polar orthorhombic hafnia, Au diffusing interstitially, q=+3 / r2SCAN (remark: this method missed its lab check) / migration barrier (along [0 0 1]) 1.91 eV
ordered Ga0.125Al0.875N (Cm, no. 8), N vacancy migration, ion charge: -3, path: the easiest / HSE06 on a learned potential's paths / migration barrier 2.99 eV